We ran r²SCAN+rVV10 on Ac4ThP5 (I4/m) and found that its average Bader volume per Ac atom is 25.9 Å3, its average Bader volume per Th atom is 23.9 Å3 and its average Bader volume per P atom is 33.7 Å3.